Computed values

α-Al2O3 [R-3c], Y on Al's site next to interstitial H, in its lowest form at each charge; DFT-r2SCAN (remark: not checked against measurements); (-/+) defect level above the top of the valence band: 4.39 eV; pressure derivative of the (+1/-1) level position above the valence-band maximum: 7 meV/GPa; pressure coefficient of the (+1/-1) transition level relative to the conduction band, as depth below the CBM: 43 meV/GPa
reaction Al(C2H5)2(Cp)* → Al(C2H5)2* + (Cp)* on Al-terminated NiAl(100); harmonic transition-state theory on rev-vdW-DF2 (remark: this method missed its lab check on barriers; an adsorbate's ring lies on the surface, and has nearly left its metal; no saddle was found on the path); log₁₀ of the forward rate constant k$_f$ (s⁻¹) at 200 °C: 11.3; log₁₀ of the forward rate constant k$_f$ (s⁻¹) at 300 °C: 12.0; log₁₀ of the forward rate constant k$_f$ (s⁻¹) at 400 °C: 12.4
AlEt3 adsorbed on hydroxylated wurtzite ZnO(0001), with 5.6 bridging OH per nm², undissociated, 0.92 molecules/nm²; rev-vdW-DF2//r2SCAN+rVV10 (remark: not checked against measurements; the slab has an unscreened polarization field; counts from the monomer, though the vapour can be largely dimers; at best metastable, as a reacted form is lower in r2SCAN+rVV10; a bond of the surface opens); adsorption energy (negative if bound): -2.32 eV
α-cristobalite SiO2(101) with 4.9 single silanols per nm², band of the antisymmetric deformation of CH3 bonded to Ga (4 modes per cell) at the reacting site after the step O-SiMe3* + GaMe3 → O-GaMe2* + SiMe4 (earlier: SiMe3(NMe2) binds at O-H and loses NMe2 as HNMe2), 1.6 nm² cell; r2SCAN+rVV10 (remark: not checked against measurements; the product may have lower forms); I$_{IR}$ per cell (E ⊥ surface): 3.8 km/mol
a-In–Ga–Zn–O with cation ratio In:Ga:Zn = 4:2:3, Zn atom (bonded to 4 O; 2.98 Å from the defect) at an O vacancy (charge 0; the missing O was bonded to 1 In, 1 Ga and 1 Zn; nearest metals Ga at 1.7 Å, Zn at 1.9 Å, In at 2.4 Å, Zn at 3.0 Å and Zn at 3.5 Å); LAK on r2SCAN geometries (remark: such values missed their lab check; a learned potential made the glass); electric quadrupole interaction constant C_Q(⁶⁷Zn): 52.7 MHz
gaseous BH2(vinyl), name: vinylborane; G0W0@ωB97X-D3(BJ)//ωB97X-D3(BJ) (remark: not checked against measurements); BE of occupied level 7 (levels counted from the highest, degeneracies grouped): 24.8 eV
Ga dangling bond back-bonded to three N atoms near the interface of Si$_3$N$_4$ on the polar faces of GaN, 0.6 Å into the GaN from interface 1, the Ga face, (0001), of GaN against Si3N4, total charge 0, reaction: Ga• + HF → Ga-F + H; DFT-HSE06 (remark: one path at one site in one model; the released atom ends up bonded, not free; an end point may not be fully relaxed; the start is hardly a minimum; the climb out of an intermediate well exceeds this barrier; more than one step, with one saddle converged; not checked against measurements); forward activation energy: 0.02 eV
bcc Mo Σ19 (116)[1$\bar{1}$0] symmetric tilt grain boundary containing Ar, A = 0.61 nm² per solute; DFT-r2SCAN (remark: this method missed its lab check); ΔE$_{seg}$ for the most stable segregation site, bulk Mo substitutional reference (negative = attractive): -2.91 eV
HCl/a-InGaZnO$_4$ (coverage 12.0 nm⁻², clean starting surface), removal of one surface atom as GaCl3(g), surface area of 1.16 nm² per cell; RPBE//r2SCAN+rVV10 (remark: not checked against measurements; a rebuilt layer, which a real surface needn't reach; an upper bound; one patch of a glass that a learned potential made); E$_{removal}$ (easiest site found, any ligands from the surface): 1.18 eV
layered hexagonal AlN co-doped with 16.7 cat% Ca and 16.7 cat% Zr, held flat, on a wurtzite-phase (0001) template at -2% epitaxial strain, single quasirandom Al$_{32}$Ca$_8$Zr$_8$N$_{48}$ supercell; DFT (LDA) (remark: not checked against measurements); unit-cell parameter a: 3.219 angstrom; c-axis lattice constant: 4.692 angstrom
solid In(C8H13O3)3 (C8H13O3 has SMILES CC([O-])=CC(=O)OC(C)(C)C), molecular crystal, sp. gr. P21/c, Z(primitive) = 4, assumed isotypic with the Fe analogue; rev-vdW-DF2; mean distance between bonded indium and oxygen atoms: 2.161 angstrom; shortest intermolecular C···H distance: 2.52 angstrom; shortest intermolecular d(H···H): 2.09 angstrom; shortest intermolecular O···H distance: 2.41 angstrom
aqueous cleavage of the Ge-Si bond of Ge(OH)2-Si on an edge of a ten-atom cage cut from silicon and capped with H, as on a (100) face, with Si elsewhere (a cluster model of SiGe) by HF2⁻, microsolvated by 3 extra waters, 1 mol/L etchant, associative route; PBE0-D3(BJ)/SMD//B3LYP-D4 (remark: this method missed its lab check); G$_{rel}$ of the product complex (25 °C, reference: infinitely separated reactants): 25.7 kJ mol⁻¹
initially bare Si(100), with buckled dimers (p(2×2)), after adsorbing 13.5 S per nm², removal of one surface atom as SiS(g), 1.18 nm² cell; RPBE//r2SCAN+rVV10 (remark: not checked against measurements; a rebuilt layer, which a real surface needn't reach; an upper bound); E$_{removal}$ (easiest site found, any ligands from the surface): 3.54 eV
zinc-blende ZnSe [F$\bar{4}$3m], lead substitutional on zinc; r2SCAN with HSE06 band edges (remark: a further charge may be stable); most positive stable charge state: 2 e; minimum stable charge state: 0.00 e
C on O's site with added H near the interface of amorphous SiO2 on amorphous InGaZnO4 (model 2), 1.9 Å into the amorphous InGaZnO4 from interface 1; TASK (remark: one site in one model; a metastable level in HSE06; the glass itself may hold the carrier; the passivant doesn't stay bonded at the defect; includes a wider rearrangement of the stack; an unsure charge correction; its depth differs with its charge; the same calculation in HSE06 missed its lab check); thermodynamic transition level ε(+7/+5) relative to the valence band maximum of amorphous InGaZnO$_4$: 2.29 eV
4H-SiC [P63mc], P on Si's site next to a vacancy of C, on the hexagonal site of Si and the quasi-cubic site of C, net spin 0 μB at charge +3 and 1 μB at charge +2, in a metastable form at charge +2; DFT-r2SCAN (remark: the pair isn't bound at some charges; such energies were too low in their lab check); vertical transition energy for radiative electron capture, initial charge state +3: 1.92 eV; vertical hole photoionization energy of the defect in charge state +3: 0.69 eV